Calculated properties

Q: What does r2SCAN+U give for NiAu₂GeO₄ [P2/m] (remark: may be too low, without LO-TO splitting)?
A: The upper limit of the phonon spectrum is 722 cm^-1.

Task: estimate the r2SCAN result for Ca(OH)₂-II.
Answer: upper limit of the phonon spectrum 3742 cm^-1, frequency of the uppermost LO branch as q → 0 3742 cm^-1, first moment of the normalized phonon density of states 844 cm^-1, first-moment Debye temperature 1620 K, largest phonon band gap 2406 cm^-1 and phonon zero-point energy EZP 157.0 meV per atom

Task: estimate the r2SCAN result for CaPdIn2 [Cmcm].
Answer: upper limit of the phonon spectrum 196 cm^-1, first moment of the normalized phonon density of states 118 cm^-1, first-moment Debye temperature 227 K, largest phonon band gap 0 cm^-1, phonon zero-point energy EZP 22.0 meV per atom and constant-volume specific heat capacity at 298 K 0.257 kJ/(kg K)

Task: estimate the r2SCAN result for ZnF3 [R-3c] (remark: may be too low, without LO-TO splitting).
Answer: upper limit of the phonon spectrum 520 cm^-1

Q: What does r2SCAN give for Li₂Ta₄O₁₁ [R-3c]?
A: The upper limit of the phonon spectrum is 917 cm^-1, the frequency of the uppermost LO branch as q → 0 is 917 cm^-1, the first moment of the normalized phonon density of states is 371 cm^-1, the first-moment Debye temperature is 712 K, the largest phonon band gap is 26 cm^-1 and the phonon zero-point energy EZP is 69.1 meV per atom.

Task: estimate the r2SCAN result for Sr₂BN₂I [P2₁/m].
Answer: upper limit of the phonon spectrum 1773 cm^-1, frequency of the uppermost LO branch as q → 0 1773 cm^-1, first moment of the normalized phonon density of states 349 cm^-1, first-moment Debye temperature 669 K, largest phonon band gap 635 cm^-1 and phonon zero-point energy EZP 64.9 meV per atom

Q: What does r2SCAN give for YSnF₇ [P2₁/c]?
A: The upper limit of the phonon spectrum is 652 cm^-1, the first moment of the normalized phonon density of states is 279 cm^-1, the first-moment Debye temperature is 536 K, the largest phonon band gap is 65 cm^-1, the phonon zero-point energy EZP is 51.9 meV per atom and the constant-volume specific heat capacity at 298 K is 0.552 kJ/(kg K).

Q: What does r2SCAN give for MgSnTeO₆ [P321]?
A: The upper limit of the phonon spectrum is 794 cm^-1, the first moment of the normalized phonon density of states is 407 cm^-1, the first-moment Debye temperature is 782 K, the largest phonon band gap is 7 cm^-1, the phonon zero-point energy EZP is 75.8 meV per atom and the constant-volume specific heat capacity at 298 K is 0.439 kJ/(kg K).